Calculated properties

## tetragonal VPd2Cu in P4/mmm
HSE06 results
remark: doubtful: it includes the strain energy of another functional's geometry
formation energy: -0.24 eV/atom

## monoclinic NaAlP2S6 in C2
PET-MAD-S 1.6+D3(BJ) (machine-learned potential) results
formation energy: -0.85 eV/atom

## orthorhombic ScInAuAl in Pmmm
r2SCAN results
formation energy: -0.53 eV/atom

## hexagonal ZrSSe in P63mc
r2SCAN+D3(BJ) results
formation energy: -1.72 eV/atom

## rhombohedral InRhF6 in R-3
rev-vdW-DF2 results
formation energy: -1.99 eV/atom

## hexagonal Ti4AuAsO2 in P-6m2
PBEsol results
formation energy: -1.58 eV/atom

## Cu2B2S3Se in C2
PET-OMat-S (machine-learned potential) results
formation energy: -0.28 eV/atom

## TiMoGeSi3 in C2
AM05 results
remark: doubtful: it includes the strain energy of another functional's geometry
formation energy: -0.56 eV/atom

## tetragonal Ti2NbRh3 in P4/mmm
r2SCAN+SOC results
remark: doubtful: it includes the strain energy of another functional's geometry
formation energy: -0.70 eV/atom

## trigonal RbNiPF6 in P3
PBEsol results
formation energy: -2.09 eV/atom

## tetragonal NaLiCuPS4 in I-4
PBEsol results
formation energy: -0.74 eV/atom

## rhombohedral ordered AlP0.5Sb0.5 in R-3m
HSE06 results
remark: doubtful: it includes the strain energy of another functional's geometry
formation energy: -0.16 eV/atom

## tetragonal Ta2NbIn in P4/mmm
HSE06 results
remark: doubtful: it includes the strain energy of another functional's geometry
formation energy: -0.05 eV/atom

## tetragonal Sc2ZrZn3 in P4/mmm
PBEsol results
formation energy: -0.35 eV/atom

## monoclinic ZrWSn2Se6S2 in C2/m
PBEsol results
formation energy: -0.57 eV/atom

## ZnBe4S2Se3 in Imm2
r2SCAN results
formation energy: -1.00 eV/atom

## monoclinic potassium cyanamide in C2/m
MACE-MPA-0 (machine-learned potential) results
formation energy: -0.56 eV/atom

## orthorhombic ordered Zn0.4Cd0.6S0.2Se0.8 in Imm2
PET-OMat-S (machine-learned potential) results
formation energy: -0.66 eV/atom

## rhombohedral Ge2C3 in R3m
PBEsol results
formation energy: 0.71 eV/atom

## cubic Sr3PBr3 in Pm-3m
PBEsol results
formation energy: -1.92 eV/atom

## monoclinic PbCd4TeSe4 in Cm
WC results
remark: doubtful: it includes the strain energy of another functional's geometry
formation energy: -0.45 eV/atom

## orthorhombic BaAg2SnTe4 in I222
HSE06 results
formation energy: -0.68 eV/atom

## orthorhombic titanium aluminide in Pnma
PBEsol results
formation energy: -0.39 eV/atom
lab value: TiAl (P4/mmm): formation enthalpy = -75 kJ/mol

## Cu2SnS2Se in Imm2
rev-vdW-DF2 results
remark: doubtful: it includes the strain energy of another functional's geometry
formation energy: -0.38 eV/atom

## rhombohedral tin monophosphide in R3m
RPA@r2SCAN results
formation energy: 0.00 eV/atom

## tetragonal Hf2NbAl in P4/mmm
MACE-MPA-0 (machine-learned potential) results
formation energy: -0.24 eV/atom

## rhombohedral CuCNTe in R3m
PET-OMat-S+D3(BJ) (machine-learned potential) results
formation energy: 0.39 eV/atom

## orthorhombic Hg3Se2Te in Imm2
r2SCAN results
formation energy: -0.23 eV/atom

## rhombohedral VZrSnSe6 in R3
BEEF-vdW results
formation energy: -0.69 eV/atom

## orthorhombic Y2Ir2Cu in Immm
r2SCAN+SOC results
formation energy: -0.72 eV/atom

## rhombohedral Ba3PtAu2Sb3 in R32
SCAN+rVV10 results
formation energy: -1.14 eV/atom

## tetragonal Hf3PdAg2 in P4/mmm
HSE06 results
remark: doubtful: it includes the strain energy of another functional's geometry
formation energy: -0.11 eV/atom